Calculated properties

compound	symmetry	method	result
CoF8Ni3	C222	r²SCAN+U	rms displacement at 298 K (F, a) 0.107 Å; rms displacement at 298 K (F, b) 0.101 Å; rms displacement at 298 K (F, c) 0.103 Å
IrLaO6Rh	P-31c	r²SCAN	rms displacement at 298 K (La, c) 0.073 Å; rms displacement at 298 K (La, perpendicular to c) 0.093 Å; rms displacement at 298 K (Rh, c) 0.079 Å; rms displacement at 298 K (Rh, perpendicular to c) 0.066 Å; rms displacement at 298 K (Ir, c) 0.078 Å; rms displacement at 298 K (Ir, perpendicular to c) 0.065 Å
MnNa6O4	P63mc	r²SCAN+U	rms displacement at 298 K (Na, c) 0.123 Å; rms displacement at 298 K (Na, perpendicular to c) 0.126 Å; rms displacement at 298 K (Mn, c) 0.089 Å; rms displacement at 298 K (Mn, perpendicular to c) 0.091 Å; rms displacement at 298 K (O, c) 0.103 Å; rms displacement at 298 K (O, perpendicular to c) 0.114 Å
CaSn2SrTe4	P2/m	r²SCAN+rVV10	rms displacement at 298 K (Sn, a) 0.139 Å; rms displacement at 298 K (Sn, b) 0.135 Å; rms displacement at 298 K (Sn, c) 0.136 Å; rms displacement at 298 K (Te, a) 0.112 Å; rms displacement at 298 K (Te, b) 0.106 Å; rms displacement at 298 K (Te, c) 0.109 Å
Mg3BN3	P63/m	r²SCAN	rms displacement at 298 K (Mg, c) 0.078 Å; rms displacement at 298 K (Mg, perpendicular to c) 0.066 Å; rms displacement at 298 K (B, c) 0.064 Å; rms displacement at 298 K (B, perpendicular to c) 0.061 Å; rms displacement at 298 K (N, c) 0.072 Å; rms displacement at 298 K (N, perpendicular to c) 0.061 Å
FeTe	Cmme	r²SCAN+rVV10	rms displacement at 298 K (Fe, a) 0.094 Å; rms displacement at 298 K (Fe, b) 0.106 Å; rms displacement at 298 K (Fe, c) 0.132 Å; rms displacement at 298 K (Te, a) 0.103 Å; rms displacement at 298 K (Te, b) 0.114 Å; rms displacement at 298 K (Te, c) 0.117 Å
As2KRh2	I4/mmm	r²SCAN	rms displacement at 298 K (K, c) 0.137 Å; rms displacement at 298 K (K, perpendicular to c) 0.134 Å; rms displacement at 298 K (Rh, c) 0.110 Å; rms displacement at 298 K (Rh, perpendicular to c) 0.070 Å; rms displacement at 298 K (As, c) 0.098 Å; rms displacement at 298 K (As, perpendicular to c) 0.086 Å
Cr2(PO4)I	P21/c	r²SCAN+U	rms displacement at 298 K (Cr, a) 0.091 Å; rms displacement at 298 K (Cr, b) 0.098 Å; rms displacement at 298 K (Cr, c) 0.074 Å; rms displacement at 298 K (P, a) 0.070 Å; rms displacement at 298 K (P, b) 0.069 Å; rms displacement at 298 K (P, c) 0.059 Å
C5Ta2Zr3	R-3m	r²SCAN	rms displacement at 298 K (Zr, c) 0.051 Å; rms displacement at 298 K (Zr, perpendicular to c) 0.049 Å; rms displacement at 298 K (Ta, c) 0.049 Å; rms displacement at 298 K (Ta, perpendicular to c) 0.055 Å; rms displacement at 298 K (C, c) 0.058 Å; rms displacement at 298 K (C, perpendicular to c) 0.059 Å
delafossite CuO2Y	R-3m	r²SCAN	rms displacement at 298 K (Y, c) 0.109 Å; rms displacement at 298 K (Y, perpendicular to c) 0.067 Å; rms displacement at 298 K (Cu, c) 0.075 Å; rms displacement at 298 K (Cu, perpendicular to c) 0.131 Å; rms displacement at 298 K (O, c) 0.079 Å; rms displacement at 298 K (O, perpendicular to c) 0.089 Å
B4Ca2Rh5	Fmmm	r²SCAN	rms displacement at 298 K (Ca, a) 0.098 Å; rms displacement at 298 K (Ca, b) 0.083 Å; rms displacement at 298 K (Ca, c) 0.088 Å; rms displacement at 298 K (Rh, a) 0.060 Å; rms displacement at 298 K (Rh, b) 0.067 Å; rms displacement at 298 K (Rh, c) 0.064 Å
LaCrOS2	Pnma	r²SCAN	rms displacement at 298 K (La, a) 0.080 Å; rms displacement at 298 K (La, b) 0.068 Å; rms displacement at 298 K (La, c) 0.074 Å; rms displacement at 298 K (Cr, a) 0.064 Å; rms displacement at 298 K (Cr, b) 0.072 Å; rms displacement at 298 K (Cr, c) 0.073 Å
Na3NpO4	Fmmm	r²SCAN	rms displacement at 298 K (O, a) 0.089 Å; rms displacement at 298 K (O, b) 0.094 Å; rms displacement at 298 K (O, c) 0.090 Å
ClCrO	Pmmn	r²SCAN+U+rVV10	rms displacement at 298 K (Cr, a) 0.062 Å; rms displacement at 298 K (Cr, b) 0.059 Å; rms displacement at 298 K (Cr, c) 0.088 Å; rms displacement at 298 K (O, a) 0.072 Å; rms displacement at 298 K (O, b) 0.060 Å; rms displacement at 298 K (O, c) 0.095 Å
CaGe2N4Zn	I-4	r²SCAN	rms displacement at 298 K (N, c) 0.089 Å; rms displacement at 298 K (N, perpendicular to c) 0.074 Å
O4S3Y4	Amm2	r²SCAN	rms displacement at 298 K (Y, a) 0.071 Å; rms displacement at 298 K (Y, b) 0.066 Å; rms displacement at 298 K (Y, c) 0.075 Å; rms displacement at 298 K (O, a) 0.072 Å; rms displacement at 298 K (O, b) 0.070 Å; rms displacement at 298 K (O, c) 0.088 Å